| Crystal | System | Theory | Remark | Result |
|---|---|---|---|---|
| Ru(0001), with a quarter layer of O in hcp hollows (2×2) | surface Ru atom (bonded to O and 9 Ru, and to Cl of the adsorbate; 1.1 Å below the adsorbate-free surface's top heavy atom) beside reacted SiMe3Cl (split into C3H9Si (on O) and Cl (on Ru)), coverage 0.99 per nm² | r²SCAN+rVV10 | other products may be lower | ruthenium–oxygen bond length 2.01 Å; shortest Ru–Ru bond 2.57 Å; upper end of the Ru–Ru bond-length range 2.87 Å; Ru(surface)-Cl(adsorbate) bond distance 2.70 Å |
| bare TiN(100) | Ru atom (bonded to 4 O, and to N of the surface) of intact adsorbed RuO4, coverage 0.86 per nm² | r²SCAN+rVV10 | partly dissociated, with a bond stretched by over 18% | ruthenium–oxygen bond length 2.05 Å; ruthenium–nitrogen bond distance to the surface 1.98 Å; z − z(top heavy atom of the adsorbate-free surface) 1.9 Å |